Calculated properties

Si: silicon with 1 N and 2 Si added, structure 747dfd | PBEsol | energy from the start 0.50 eV